Crystal & Symmetry & System & Functional & Remark & Result & measured \\
\hline
Al2 Te3 & P3_1 & - & HSE06 & - & formation energy -0.57 eV/atom & Al2 Te3 (phase not stated): formation enthalpy = -78 kcal/mol (298 K, combustion microbomb calorimetry) \\
Au1 Co1 O2 & R-3m & temperature: 300 & HSE06 & - & lattice thermal conductivity in its best direction at 300 K by the Boltzmann equation in HSE06 87.33 W/(m K); mean lattice thermal conductivity with one isotope of each element at 300 K by the Boltzmann equation in HSE06 74.35 W/(m K); share of the heat-carrying phonons' scattering that is by four-phonon collisions at 300 K by the Boltzmann equation in HSE06 9.6 %; free path beyond which half of the heat is carried at 300 K by the Boltzmann equation in HSE06 95.4 nm; lattice thermal conductivity along a at 300 K by the Boltzmann equation in HSE06 87.33 W/(m K); lattice thermal conductivity along b at 300 K by the Boltzmann equation in HSE06 87.33 W/(m K) & - \\
Cu5HgSn2Te4Se4 & P-42m & wavelength: 633, thickness: 10 & r2SCAN, for the best-conducting or the mean polarisation & above a zero of ε1 at 0.77 eV that is too damped to count & energy of the lowest plasmon for the best-conducting or the mean polarisation 15.46 eV & - \\
Cd1 Mg1 Sb4 Zn2 & P2_1 & - & r2SCAN & - & shear modulus 26 GPa; Young's modulus 66 GPa & - \\
Cu5(AsO4)3 & C2/c & temperature: 300 & Boltzmann equation in r2SCAN+U & - & mean width of the phonons, as a share of their frequency, in r2SCAN+U at 300 K 3.2 %; share of the lattice thermal conductivity that is tunnelling between modes in r2SCAN+U at 300 K 30 % & - \\
wurtzite ZnS & P6_3mc & - & r2SCAN+rVV10 & - & density 4.18 g/cm³; energy above competing phases -568 meV/atom; cohesive energy 3.35 eV/atom & density = 4.09 g/cm³ (wurtzite 2H, X-ray density); ZnS (β, F-43m): cohesive energy = 3.17 eV per atom (298 K) \\
Pt3Tl2Sb & P6/mmm & - & r2SCAN+rVV10 & - & magnetic moment 0.00 μB/atom & - \\
(01-12)-oriented Y2 Zn17 surface & R-3m & - & r2SCAN & - & surface energy 1.30 J/m2 & - \\
In1 Na1 Te4 Zn2 & I-42m & - & an optimally tuned hybrid (PBE-based, with a spin-orbit correction) & - & calculated excess of the least direct gap over the band gap, by the optimally tuned hybrid 0.00 eV & - \\
(102)-oriented As1 S1 Sc1 surface & P4/nmm & - & r2SCAN & - & surface energy 0.21 J/m2 & - \\
(11-29)-oriented Al9 Dy1 Ni3 surface & R32 & no spin & r2SCAN & - & surface energy 1.82 J/m2 & - \\
As2 Be1 In2 P2 Sn1 & Fmm2 & - & Kwant, on bands from HSE06 with spin-orbit coupling & - & peak forward tunnelling current 3.5 log₁₀ of A/cm²; tunnelling resistance at zero bias -5 log₁₀ of Ω cm²; tunnelling current at a reverse bias of 0.3 V 5.1 log₁₀ of A/cm² & - \\
Hf3 S6 Tl1 & P-3m1 & - & r2SCAN+rVV10 & - & density 6.84 g/cm³; energy above competing phases 0 meV/atom; cohesive energy 5.72 eV/atom; states at Fermi level 0.25 per eV per atom & - \\
S1 Se2 Zn3 & Cc & - & r2SCAN & - & lattice thermal conductivity along a at 300 K by the Boltzmann equation in r2SCAN 15.34 W/(m K); lattice thermal conductivity along b at 300 K by the Boltzmann equation in r2SCAN 13.69 W/(m K); lattice thermal conductivity along c at 300 K by the Boltzmann equation in r2SCAN 15.02 W/(m K); free path beyond which half of the heat is carried at 300 K by the Boltzmann equation in r2SCAN 205.9 nm; mean lattice thermal conductivity with one isotope of each element at 300 K by the Boltzmann equation in r2SCAN 15.11 W/(m K); share of the heat-carrying phonons' scattering that is by four-phonon collisions at 300 K by the Boltzmann equation in r2SCAN 13.5 % & - \\
NaCa3Zr4N8 & R-3m & - & r2SCAN & - & shear modulus 112 GPa; Young's modulus 273 GPa & - \\
ordered K0.5Li0.5C6 & P6/mmm & - & r2SCAN & - & magnetic moment 0.00 μB/atom & - \\
Ta2OsC3 & P-62m & - & r2SCAN & - & bulk modulus 302 GPa & - \\
Al1 As4 Cd1 Ga1 Si1 & P-42_1m & - & r2SCANh & - & calculated band gap 1.81 eV & - \\
Fe3 O1 Ta3 & Fd-3m & - & r2SCAN & - & volume 13.2 Å³/atom & - \\
Lu3 Se2 Si1 & Immm & - & r2SCAN & - & bulk modulus 80 GPa & - \\
(102)-oriented Hf1 Nb2 Sn1 surface & P4_2/mmc & - & PBEsol & - & surface energy 1.84 J/m2 & - \\
Ca3 Hf1 La1 O14 Ta3 & R-3m & start: r²SCAN, carriers: holes & G₀W₀@r2SCAN, with spin-orbit coupling where it matters, averaged at 300 K, over all directions & - & mean hole mass by G0W0 2.52 mₑ & - \\
Mn1 O5 Si1 Ti1 & P-1 & - & r2SCAN+U & - & largest atomic moment 4.13 μB; magnetisation 0.00 T; lead of parallel spins over the best other order -1 meV per magnetic atom & - \\
Be2 Se3 Zn1 & R3m & - & r2SCAN+rVV10 & - & volume 18.8 Å³/atom & - \\